- LaPd4Sb12 (space group No. 204): r2SCAN magnetic moment 0.00 μB per atom